* a-Si3N4 surface bearing 4.3 NH2 groups and 4.3 NH groups per nm², (1,3-cyclohexadiene)(p-cymene)ruthenium adsorbed on a full inhibitor layer of acetylacetone (enol) (bound by Hacac + NH2* → C5H7O2* + NH3; 3.4 per nm²), 1.16 nm² periodic slab model: transition-state theory on r2SCAN+rVV10 (remark: not checked against measurements; one patch of a glass that a learned potential made; the slab has a lower form; with estimated vibrations) Arrhenius desorption activation energy of the intact molecule at 250 °C 0.71 eV, log10 of the prefactor of molecular desorption in s⁻¹ at 250 °C 18.9, base-10 logarithm of the rate constant for desorption of the intact molecule in s⁻¹ at 150 °C 10.4, base-10 logarithm of the rate constant for desorption of the intact molecule in s⁻¹ at 250 °C 12.1
* (111) intrinsic SF in a zincblende Ga0.75Al0.25As mixed crystal with randomly distributed alloy atoms, neglecting segregation: r2SCAN (remark: this method missed its lab check) stacking fault energy (SFE) 44.1 mJ/m²
* alpha-cristobalite SiO2(101) with 4.9 surface NH2 sites/nm², reaction NH2* + BuSH → SBu* + NH3 (BuSH = butanethiol), 1.63 nm² periodic slab model: rev-vdW-DF2//r2SCAN+rVV10 (remark: not checked against measurements; the slab has a lower form; the surface is metastable, as it has a lower form) reaction energy between isolated reactants and isolated products 0.04 eV
* the gas-phase ion-pair formation e⁻ + Si(nPr)(OMe) → Si(OMe)⁺ + nPr⁻ + e⁻: B2GP-PLYP-D3(BJ)//ωB97X-D3(BJ) (remark: not checked against measurements) reaction threshold energy from thermochemistry at 0 K 9.18 eV